Calculated properties

surface reaction SiCl* + H* → HCl* + Si* on the Rh(100) surface | optB88-vdW//rev-vdW-DF2 (remark: the same calculation in rev-vdW-DF2 missed its lab check; the path's real top is probably higher; probably too high; only an estimate, as no saddle converged; a reactant or product has no intact minimum) | activation barrier from the separately adsorbed reactants 1.79 eV
bare Ge(100), with buckled dimers (p(2×2)), O atom (bonded to C, and to Ge of the surface) of intact adsorbed EtCOOH, coverage 0.78 per nm² | r2SCAN on r2SCAN+rVV10 geometries (remark: less sure, as electrons probably drifted into a level that the hole pulls down) | Bader charge of O (with the core hole, counting its charge) -0.74 e | adsorbate's gain of Bader electrons with the core hole (which overstates the charge transfer) 0.31
4H-silicon carbide, Be replacing C (BeC), 4H polytype, charge -1, spin 1/2, on the quasi-cubic site of C, about Cs symmetry, nucleus: Si with 3 C at 1.90 to 1.91 Å and 1 Be at 1.97 Å, 1.97 Å from the atom with the most spin, mean of 2 alike | HSE06 | net spin on the atom (in its Voronoi cell) 0.005 electrons | net s spin on the atom (in its PAW sphere) -0.003 electrons | net p spin on the atom (in its PAW sphere) -0.006 electrons | net d spin on the atom (in its PAW sphere) 0.005 electrons
AlN in the flat-layer P6_3/mmc-type hexagonal structure (planarity imposed), with Ga on 4.17% and Gd on 4.17% of cation sites, cell and ions relaxed to zero stress, single Al44Ga2Gd2N48 SQS cell | PBEsol (remark: not checked against measurements) | lattice constant a 3.335 Å | lattice constant c 4.220 Å
adsorbed Sb monomer at a type-B step (triangular microfacet) on Hf(0001) | transition-state theory on PBEsol (remark: the same calculation in r2SCAN+rVV10 missed its lab check on barriers; the prefactor is assumed, and may be tenfold off; only a scale, as the barrier is under 3 kT) | rate per path of descending the step by exchange (100 °C) 1.1e+11 s⁻¹ | rate per path of descending the step by exchange (250 °C) 2.4e+11 s⁻¹ | rate per path of descending the step by exchange (400 °C) 3.7e+11 s⁻¹
aqueous reaction Si(CH3)2(OSiH3)(C(CH3)3) + H2O → Si(OH)(CH3)2(C(CH3)3) + SiH3(OH), solutes in molecular (undissociated) form, 1 M in pure water, implicit solvation only | ωB97M-V/C-PCM//B3LYP-D4 (remark: checked against only a few measurements) | Gibbs energy of reaction at 25 °C 8.9 kJ/mol
Si0.5Ge0.5(100)-(2×1), with one Cl on each dimer atom, etch step Cl2(g) → 2 Cl (together on the site's own Si), with the surface's Ge-Si (the named bond) and Si-Cl parted, and Ge-Cl formed (the first reaction of Cl2 near the Si-Ge back bond of (*Ge)(*Si)SiCl2; once the site has reacted with 1 Cl2), A = 1.22 nm² per surface cell | transition-state theory on HSE06-D3(BJ)//r2SCAN+rVV10 with a ωB97M-V cluster correction (remark: r2SCAN+rVV10 missed its lab check on barriers; a higher saddle may lie on the way; another bond may react more easily; includes the strain of a crowded layer; one random arrangement of the alloy) | log10 of the rate of crossing the barrier in s⁻¹ (from the gas at 1 Torr, per free site, 25 °C) -14.7 | log10 of the rate of crossing the barrier in s⁻¹ (from the gas at 1 Torr, per free site, 250 °C) -7.3 | log10 of the rate of crossing the barrier in s⁻¹ (from the gas at 1 Torr, per free site, 600 °C) -3.3 | log10 of the rate constant of crossing the barrier in s⁻¹ (from the adsorbed state, 25 °C) -8.2 | log10 of the rate constant of crossing the barrier in s⁻¹ (from the adsorbed state, 250 °C) 0.3
gaseous AlCl(OSiH3), name: chloro(siloxo)aluminium | binary-encounter-Bethe (BEB) theory on G0W0 levels//ωB97X-D3(BJ) (remark: not checked against measurements) | electron-impact ionization rate coefficient (Maxwellian electrons, kT = 2 eV) 3.4e-16 m³/s | electron-impact ionization rate coefficient (Maxwellian electrons, kT = 3 eV) 2.7e-15 m³/s | electron-impact ionization rate coefficient (Maxwellian electrons, kT = 5 eV) 1.8e-14 m³/s | electron-impact ionization rate coefficient (Maxwellian electrons, kT = 10 eV) 9e-14 m³/s
H2* dissociation to 2 H* on CH2CHCH2/Ir(211) at a coverage of 1.8 CH2CHCH2/nm², lateral cell area: 1.09 nm² | harmonic transition-state theory on rev-vdW-DF2 (remark: this method missed its lab check on clean surfaces' barriers; the saddle is mainly another motion than the bond's breaking) | log10 of the backward rate constant in s⁻¹ (300 °C, per site at unit coverages) -0.2 | log10 of the reaction probability per collision from the gas (300 °C, if the layer doesn't block it) -2.1
a-InGaZnO4 (low density, 5.53 g/cc), In atom (with a share of the trapped electrons; neighbours O at 2.09, 2.10 and 2.18 Å; nearest metal In at 2.81 Å; 2.47 Å from the defect) at an O vacancy holding one H (charge -1; as H on metal; the missing O was bonded to 3 In and 1 Zn; nearest metals Zn at 2.1 Å, In at 2.3 Å, In at 2.5 Å, In at 2.5 Å and In at 2.8 Å) | r2SCAN ΔSCF (remark: not checked against measurements; a learned potential made the glass; it may ionize in a larger cell; metals trap two of the electrons, and in HSE06 such forms are almost never as stable as charge +1; without the cell's charged background, about 0.2 eV higher per unit of positive charge) | core-level In 3d binding-energy shift (relative to its element's mean in the defect-free film) -0.55 eV
bilayer of a-Al2O3 on top of a-In3GaZn2O8, Al atom (bonded to 4 O at 1.75 to 1.91 Å and 1 F at 1.87 Å; bonded to the added F; 2.2 Å into the amorphous Al2O3 from the interface) at an O vacancy with added F (charge +1; 1.8 Å into the amorphous Al2O3 from the interface) in a stack | PBEsol ΔSCF on HSE06 geometries (remark: atoms' shifts narrowly missed their lab check; one small model of the interface; includes a wider rearrangement of the stack; the frozen core made Al's shifts 12% off in test molecules) | core-level Al 2p binding-energy shift (relative to the same atom without the defect) 0.73 eV | initial-state part of the Al 2p shift (relative to the same atom without the defect) 0.68 eV | final-state (screening) part of the Al 2p shift (relative to the same atom without the defect) 0.05 eV
gallium nitride, Au at an interstitial site (Au_i), charge +2, spin 1/2, about Cs symmetry, nucleus: Ga with 4 N at 1.95 to 1.98 Å, 2.75 Å from the atom with the most spin | HSE06 (remark: the isotropic part lacks core polarization) | isotropic ⁶⁹Ga hyperfine coupling a -16.5 MHz | axial ⁶⁹Ga hyperfine coupling b (A∥ = a + 2b) 0.61 MHz
gas-phase ligand exchange Ir(EtCp)(CO)2 + Al(CH3)3 → Ir(CH3)(CO)2 + Al(EtCp)(CH3)2 | ωB97M-V//ωB97X-D3(BJ) (remark: not checked against measurements) | reaction enthalpy at 298 K 171.7 kJ/mol | Gibbs energy of reaction at 100 °C and 1 bar 165.2 kJ/mol | Gibbs energy of reaction at 200 °C and 1 bar 162.9 kJ/mol | Gibbs energy of reaction at 300 °C and 1 bar 160.5 kJ/mol | Gibbs energy of reaction at 400 °C and 1 bar 158.0 kJ/mol
a 4-atom Sn cluster on monolayer 1T-HfS2, lowest heaped or upright form | r2SCAN+rVV10 | shortest Sn-Sn distance within the cluster 2.83 Å | shortest distance to a surface S atom 2.66 Å | net Bader charge on the cluster 1.25 e | net Hirshfeld spin moment on the cluster 0.0 μB | adhesion energy against the free cluster frozen in this shape (positive if bound) 1.89 eV
gaseous InH2(NEt2), name: (diethylamido)dihydridoindium | G0W0@ωB97X-D3(BJ)//ωB97X-D3(BJ) (remark: not checked against measurements) | binding energy of occupied level 14 (counted from the highest, with levels of like energy grouped) 22.6 eV | binding energy of occupied level 15 (counted from the highest, with levels of like energy grouped) 24.2 eV | binding energy of occupied level 16 (counted from the highest, with levels of like energy grouped) 24.3 eV | binding energy of occupied level 17 (counted from the highest, with levels of like energy grouped) 27.2 eV
dissociation of adsorbed SiH4 into adsorbed SiH3 and adsorbed H on Ni-terminated δ-Ni2Si(100), axes ordered b < a < c, at a PF3 precoverage of 2.9 nm⁻², lateral cell area: 1.05 nm² | rev-vdW-DF2 (remark: this method missed its lab check on clean surfaces' barriers; the layer rearranges into a higher form than its reference, and a lower one may exist) | reverse activation barrier from the separately adsorbed products 0.28 eV
antipolar orthorhombic (Pbca) ZrO2 with La on 12.5% of the cation sites and compensating vacancies on 3.12% of the O sites, clamped to the polar phase's (001) plane at 0% biaxial strain, in its own lowest orientation, one quasi-random Zr28La4O62 cell | HSE06 on r2SCAN+rVV10 geometries (remark: not checked against measurements) | theoretical band gap (counting any defect levels) 5.14 eV
(101) surface of α-cristobalite SiO2 with 4.9 Q³ silanols/nm², band of the bend of OH bonded to Si (one mode per cell) at the reacting site after the step O-H* + Hf(NEt2)4 → O-Hf(NEt2)3* + HNEt2, A_cell = 1.6 nm² | r2SCAN+rVV10 (remark: such values missed their lab check in r2SCAN+rVV10; the product may have lower forms) | harmonic wavenumber 1231 cm-1
gallium antimonide, defect pair of Si replacing Sb and a Sb monovacancy (SiSb–VSb), charge +2, atom: Sb with 4 Ga at 2.60 to 2.69 Å, 4.4 Å from the defect | PBEsol ΔSCF on r2SCAN geometries (remark: such values missed their lab check, which had only other elements; one k-point can split like atoms by about 0.3 eV) | core-level Sb 3d binding-energy shift (relative to the perfect crystal) 0.44 eV
rhombohedral perovskite lanthanum aluminate, N replacing O (NO), spin-polarized, total moment 1 μB at charge state +4 and 0 μB at charge state +3 | DD-r2SCAN (remark: it has rearranged away from the named sites; such values missed their lab check) | emission width at 0 K (electron capture at charge +4) 0.64 eV
monoclinic ZrO2 (P21/c), Cl on O's site next to Mg on Zr's site, charge -2, spin 1/2, on the O site with 3 Zr at a mean 2.09 Å, about C1 symmetry, nucleus: Zr with 6 O at 2.12 to 2.29 Å and 1 Cl at 2.48 Å, with the most spin | r2SCAN on HSE06 geometries (remark: not checked against measurements) | quadrupole coupling eQVzz/h of ⁹¹Zr -16.0 MHz
rutile TiO2 (P42/mnm), vacancy of Ti, net spin 2 μB at charge 0 and 1 μB at charge -1 | HSE06 (remark: one charge is never the lowest (negative U); one vibration describes it poorly; depends on the cell's size; from an extrapolated curve; such barriers missed their lab check, and real ones can be far lower) | classical capture barrier from the configuration-coordinate curves (electron capture at charge 0) 0.03 eV | Marcus capture barrier (electron capture at charge 0) 0.02 eV
Si(OH)3-Si(SiH3)(GeH3)2/F⁻ etch reaction (SiGe cluster model, Si-Si bond breaking, aqueous), extra explicit waters: 3, etchant: 1 M, mechanism: associative | PBE0-D3(BJ)/SMD//B3LYP-D4 (remark: this method missed its lab check; the change with temperature is unreliable) | log10 of the Eyring rate per bond in s⁻¹ (80 °C, 1 mol/L of etchant) 4.5
hafnium oxide (Pca21), defect pair of F replacing O and F replacing O (FO–FO), charge state +1, total spin 1/2, O sites with CN = 3 (avg. O–Hf 2.10 Å) and CN = 3 (avg. 2.10 Å), point group ≈ C1 | DD-PBE0 on HSE06 geometries (remark: this charge is never the stable one; the electron may be partly the host's own) | net spin on all the F atoms 0.08 electrons | net spin on all the Hf atoms 0.62 electrons | net spin on all the O atoms 0.30 electrons